{"compound": "MnFeF5", "space_group": "No. 67", "method": "r²SCAN+U", "net spin moment [μB per atom]": 0.00}